Simulation summary

Calculations on Al6 Ga1 In1 (space group Immm) with PBE+D3(BJ) (remark: doubtful: it includes the strain energy of another functional's geometry) yield a ΔH_mix relative to GaAl₃ (Cmmm) and InAl₃ (Cmmm) of 9.607 meV per atom.